According to r²SCAN+rVV10, AlMe2Cl adsorbed on α-cristobalite SiO2(101) with 4.9 OCH3 per nm² (coverage 0.61 per nm², intact) (remark: not checked against measurements; distant slab atoms move, so it may depend on the cell's size; counts from the monomer, though the vapour can be largely dimers; at best metastable, as a reacted form is lower in r2SCAN+rVV10) has an adsorption energy (negative if bound) of -1.24 eV.

At the ωB97M-V//r²SCAN+rVV10 level, N2 adsorbed on bare α-Al2O3(0001) (coverage 0.73 per nm², intact) shows an adsorption energy (negative if bound) of -0.43 eV.